Computed values

Q: What does DSH give for Br substituting for I (site 3 of 3) in NbOI3 (space group C2) (5.56% Br)?
A: The theoretical widest DOS gap near the Fermi level E<sub>F</sub> is 1.922 eV and the theoretical HOMO-LUMO energy gap ΔE<sub>HL</sub> is 1.922 eV.

Q: What does HSE06+D3(BJ) give for a 2D slab of monoclinic SSe<sub>7</sub>Sn<sub>3</sub>V (space group Pm) (layer count 1)?
A: The total magnetic moment per atom is 0.1 Bohr magnetons per atom.